First-principles data

Fe8Co2Si(20-1) (C2/m) by DFT-r2SCAN → work function φ 4.75 eV
LiSr4B3N6 (Im-3m) by r2SCAN+rVV10 → crystallographic density Dx 3.86 g cm⁻³, energy above the lowest-energy combination of other phases -42 meV atom⁻¹, cohesive energy (E_coh) 5.40 eV atom⁻¹; vs measured: density = 3.797 g/cm³ (cubic, X-ray density)
ZnSnSbP (I212121) by DFT-r2SCAN → cell volume per atom 26.8 Å3/atom
Ba2Bi2O5 (P21/c) by DD-RSH-CAM with spin-orbit coupling → theoretical bandgap difference (lowest direct − fundamental, DD-RSH-CAM) 0.10 eV
TlAc3O6 (Cmc21) by DFT-HSE06 → cell volume per atom 18.2 Å3/atom
Sc2C (P-3m1) by rev-vdW-DF2 → cell volume per atom 17.7 Å3/atom
Y4RuIn3 (Im-3m) by DFT-r2SCAN → rms electron velocity at the Fermi level 3.16 10⁵ m/s, plasma frequency along the a axis 2.94 eV, unscreened plasma frequency along b 2.94 eV, c-axis plasma frequency 2.94 eV
Sr6CdHf(BO3)6 (R-3), element: Sr by r2SCAN, harmonic → r2SCAN rms vibrational amplitude of Sr per Cartesian direction at 298 K 0.091 Å